DFT-r2SCAN gives Zr3CoIr (C2/m) a mean Bader basin volume V_Bader of Zr of 16.0 Å^3, a mean Bader basin volume V_Bader of Co of 20.4 Å^3 and a mean Bader basin volume V_Bader of Ir of 25.7 Å^3. DFT-r2SCAN gives Ta2Nb5Ru (Pbam, no. 55) a mean Bader basin volume V_Bader of Ta of 17.6 Å^3, a mean Bader basin volume V_Bader of Nb of 16.7 Å^3 and a mean Bader basin volume V_Bader of Ru of 20.0 Å^3. DFT-r2SCAN gives Zr6PtO (P-1, no. 2) a mean Bader basin volume V_Bader of Zr of 19.0 Å^3, a mean Bader basin volume V_Bader of Pt of 30.7 Å^3 and a mean Bader basin volume V_Bader of O of 10.3 Å^3. r²SCAN+rVV10 gives TaMo2Te4Se2 (R3m) a mean Bader basin volume V_Bader of Ta of 14.2 Å^3, a mean Bader basin volume V_Bader of Mo of 16.0 Å^3, a mean Bader basin volume V_Bader of Te of 29.9 Å^3 and a mean Bader basin volume V_Bader of Se of 27.2 Å^3. r²SCAN+rVV10 predicts that AgBSe2 (P-1) has a mean Bader basin volume V_Bader of Ag of 25.6 Å^3, a mean Bader basin volume V_Bader of B of 7.7 Å^3 and a mean Bader basin volume V_Bader of Se of 32.9 Å^3. DFT-r2SCAN gives Hf2Pd4Cu3 (C2/m) a mean Bader basin volume V_Bader of Hf of 12.6 Å^3, a mean Bader basin volume V_Bader of Pd of 17.5 Å^3 and a mean Bader basin volume V_Bader of Cu of 13.0 Å^3. DFT-r2SCAN gives Sc4NiAu3 (P4/mmm, no. 123) a mean Bader basin volume V_Bader of Sc of 11.0 Å^3, a mean Bader basin volume V_Bader of Ni of 21.9 Å^3 and a mean Bader basin volume V_Bader of Au of 27.2 Å^3. DFT-r2SCAN gives Y5Ni2Ge (I4/mcm) a mean Bader basin volume V_Bader of Y of 18.7 Å^3, a mean Bader basin volume V_Bader of Ni of 26.9 Å^3 and a mean Bader basin volume V_Bader of Ge of 37.1 Å^3. DFT-r2SCAN gives Ba2EuV2O8 (R-3m, no. 166) a mean Bader basin volume V_Bader of Ba of 22.1 Å^3, a mean Bader basin volume V_Bader of Eu of 19.1 Å^3, a mean Bader basin volume V_Bader of V of 7.4 Å^3 and a mean Bader basin volume V_Bader of O of 15.1 Å^3. r²SCAN+rVV10 predicts that NaTlCl4 (I41/a, no. 88) has a mean Bader basin volume V_Bader of Na of 9.7 Å^3, a mean Bader basin volume V_Bader of Tl of 19.7 Å^3 and a mean Bader basin volume V_Bader of Cl of 31.2 Å^3. DFT-r2SCAN predicts that LiRuIn2 (Fm-3m) has a mean Bader basin volume V_Bader of Li of 3.4 Å^3, a mean Bader basin volume V_Bader of Ru of 22.6 Å^3 and a mean Bader basin volume V_Bader of In of 20.8 Å^3. DFT-r2SCAN gives Ti4V2C3As3 (C2/c, no. 15) a mean Bader basin volume V_Bader of Ti of 8.8 Å^3, a mean Bader basin volume V_Bader of V of 9.1 Å^3, a mean Bader basin volume V_Bader of C of 12.9 Å^3 and a mean Bader basin volume V_Bader of As of 20.2 Å^3. r²SCAN+rVV10 gives BaAgCmSe3 (Cmcm, no. 63) a mean Bader basin volume V_Bader of Ag of 20.2 Å^3, a mean Bader basin volume V_Bader of Ba of 27.0 Å^3, a mean Bader volume per curium atom of 20.2 Å^3 and a mean Bader basin volume V_Bader of Se of 32.2 Å^3. r²SCAN+U gives Zn2CoAsO6 (C2/c) a mean Bader basin volume V_Bader of Zn of 10.0 Å^3, a mean Bader basin volume V_Bader of Co of 7.3 Å^3, a mean Bader basin volume V_Bader of As of 6.0 Å^3 and a mean Bader basin volume V_Bader of O of 11.3 Å^3. DFT-r2SCAN predicts that Zr4ZnAlN2 (P-6m2, no. 187) has a mean Bader basin volume V_Bader of Zr of 14.6 Å^3, a mean Bader basin volume V_Bader of Zn of 23.3 Å^3, a mean Bader basin volume V_Bader of Al of 24.1 Å^3 and a mean Bader basin volume V_Bader of N of 12.4 Å^3. DFT-r2SCAN predicts that Hf4Ni3Pd (Pmm2, no. 25) has a mean Bader basin volume V_Bader of Hf of 14.3 Å^3, a mean Bader basin volume V_Bader of Ni of 18.1 Å^3 and a mean Bader basin volume V_Bader of Pd of 21.6 Å^3.